Calculated properties

Within scalar-relativistic r²SCAN, the Si + Pt system (two neutral atoms in free space) (different orbitals for different spins, lowest state found) is found to have a ⟨S**2⟩ at r = 0.6 Å of 2.01, a ⟨S**2⟩ at r = 0.7 Å of 2.01, a ⟨S**2⟩ at r = 0.8 Å of 2.01, a ⟨S**2⟩ at r = 0.9 Å of 2.05, a ⟨S**2⟩ at r = 1 Å of 2.01 and a ⟨S**2⟩ at r = 1.1 Å of 2.01.
Within r²SCAN + Kubo-Greenwood on PBEsol geometries, randomly placed P atoms on Cu sites in Cu (Fm-3m) (5.8 defects per 100 lattice sites, static lattice, directionally averaged) (remark: not checked against measurements) is found to have a residual electrical resistivity of 33.7 uOhm cm and a residual resistivity per unit defect concentration of 5.8 μΩ cm per % of sites.
B_i in InP (indium phosphide) (ground-state configuration along the migration path) was studied in HSE06 hybrid DFT (remark: a rival form or path lies close; the same calculation in r2SCAN missed its lab check), where its relaxation volume (charge state +1, electron reservoir at the VBM) equals 20.0 Å3 and its charge-state +1 relaxation volume, Fermi level pinned to the conduction band edge equals 34.2 Å3.
Within RPBE on rescaled r²SCAN geometries, a free-standing 0.78 nm thick (111) film of intermetallic RuAl (Pm-3m) (9-atomic-layer slab, Al termination on both surfaces, ordered Cl overlayer adsorbed on the upper one at a coverage of 6.5 atoms/nm²) (remark: this method missed its lab check on elements' work functions) is found to have a work function Φ averaged over both faces of 4.73 eV.
Within r²SCAN with a full core hole, a random O atom in amorphous phase of In-Ga-Zn-O with 1:2:1 cation stoichiometry (pristine) (remark: such values missed their lab check; a learned potential made the glass) is found to have a highest of 32 site-resolved oxygen K-edge absorption centroids (taken from 528 to 548 eV, spectra broadened by 1 eV and calibrated to the experimental ZnO peak) of 539.09 eV, a 1-sigma spread of the intensity-weighted mean energy of the O K-edge absorption over 32 sites of 0.29 eV, a normalized first moment of the O K-edge XAS (528 to 548 eV, 1 eV broadening, aligned to the measured ZnO peak), averaged across the 3 sites with bonds to 2 Ga and 1 Zn of 538.65 eV, a normalized first moment of the O K-edge XAS (528 to 548 eV, 1 eV broadening, aligned to the measured ZnO peak), averaged across the 4 sites with bonds to 2 In and 1 Ga of 538.47 eV, an intensity-weighted mean energy of O K-edge absorption in the 528–548 eV range, averaged over the 4 sites where the absorber bonds to 2 In, 1 Ga and 1 Zn, with spectra broadened by 1 eV and calibrated to the measured peak of ZnO of 538.68 eV and a normalized first moment of the O K-edge XAS (528 to 548 eV, 1 eV broadening, aligned to the measured ZnO peak), averaged across the 5 sites with bonds to 1 In and 2 Ga of 538.47 eV.
SiI3CH2CHCH2 adsorbed at the Si-terminated (011) face of MnP-structured RhSi, with axes b < a < c was studied in r²SCAN+rVV10//rev-vdW-DF2 (remark: the same calculation in rev-vdW-DF2 missed its lab check on binding energies), where its adsorption free energy in the harmonic approximation at 200 °C and 10 Pa equals -0.05 eV, its adsorption free energy in the harmonic approximation at 300 °C and 10 Pa equals 0.28 eV and its adsorption free energy in the harmonic approximation at 400 °C and 10 Pa equals 0.60 eV.
Within optB88-vdW//rev-vdW-DF2, bond scission in adsorbed HCHO yielding CH2* + O* on the Ni/Si termination of NiSi(010) (Miller indices for b < a < c) (remark: the same calculation in rev-vdW-DF2 missed its lab check) is found to have an energy barrier for the surface reaction from the adsorbed initial state of 1.30 eV and a transition-state level on the energy profile, with the gas-phase reactant as zero of -1.07 eV.
the reaction Al(CH3)2* + MoOCl4* → Al(CH3)2Cl* + MoOCl3* on Mo(321) was studied in r²SCAN+rVV10//rev-vdW-DF2 (remark: this method puts whole depositions too far uphill), where its ΔEr (each adsorbed species calculated separately) equals -1.09 eV.
Within transition-state theory on r²SCAN+rVV10, the reaction [C2H3O2]* + Hf(NMe2)4 → NMe2* + [C2H3O2]Hf(NMe2)3* (Hf(NMe2)4 = tetrakis(dimethylamido)hafnium) at a full inhibitor layer of acetic acid (bound by AcOH → C2H3O2* + ½ H2; 7.4 per nm²), less one molecule per cell, on W(110) (clean surface) (10 Pa gas pressure, 1.48 nm² cell) (remark: not checked against measurements; from a constrained structure, not a true saddle; the final products' energy is unknown; with estimated vibrations) is found to have a common logarithm of the net per-site reaction rate in s⁻¹ at 150 °C, competition from other reactions ignored of -59.2, a common logarithm of the net per-site reaction rate in s⁻¹ at 250 °C, competition from other reactions ignored of -49.2 and a common logarithm of the net per-site reaction rate in s⁻¹ at 350 °C, competition from other reactions ignored of -42.3.
Within HSE06 on r²SCAN+rVV10 geometries, antipolar orthorhombic (Pbca) Hf0.5Zr0.5O2 with Er on 18.8% of the cation sites and compensating vacancies on 4.69% of the O sites (stress-free, one quasi-random Hf13Zr13Er6O61 cell) (remark: not checked against measurements; the antipolar phase is strongly distorted; a more distorted form of the stress-free antipolar phase is lower; 4f levels left out) is found to have a calculated energy gap (counting any defect levels) of 5.37 eV.
intermetallic PtAl2 (Fm-3m) (cubic fluorite phase, [100] tensile loading, zero lateral and shear stresses) was studied in r2SCAN meta-GGA (remark: past the first instability in r2SCAN), where its ε_trans (⊥ load, ⊥ [010]) at ε_axial = +55% equals -12.4 %, its ε_trans (⊥ load, ⊥ [010]) at ε_axial = +57.5% equals -12.6 %, its ε_trans (⊥ load, ⊥ [010]) at ε_axial = +60% equals -12.9 % and its ε_trans (⊥ load, ⊥ [010]) at ε_axial = +62.5% equals -13.1 %.
Within scalar-relativistic CCSD(T), the Nb + Cd system (two neutral atoms in free space) (head-on impact, CM-frame energies, lowest electronic state obtained) (remark: not checked against measurements) is found to have a r_min at 3 eV of 2.059 Å, a r_min at 10 eV of 1.776 Å, a r_min at 30 eV of 1.490 Å, a r_min at 100 eV of 1.182 Å, a r_min at 300 eV of 0.930 Å and a r_min at 1000 eV of 0.695 Å.